Simulation summary

trigonal Hf$_2$Zr$_2$CN$_3$ (P3m1, No. 156), under biaxial strain of +3% in the (0001) plane by DFT (PBEsol) → DOS near E$_F$ (about ±0.2 eV) 0.254 states/eV per atom, E$_{strain}$ 37.81 meV/atom, average in-plane stress (tensile positive) 16.67 GPa